First-principles data

With r2SCAN+rVV10, we obtain for a surface Hf atom (bonded to 7 O; 1.8 Å below the adsorbate-free surface's top heavy atom) beside intact adsorbed AlMeCl2 on hydroxylated monoclinic HfO2(-111), with 2.3 terminal OH and 2.3 bridging OH per nm² (coverage 0.76 per nm²) (remark: a bond of the surface opens) a shortest bond length Hf-O of 2.08 Å and a longest bond length Hf-O of 2.35 Å.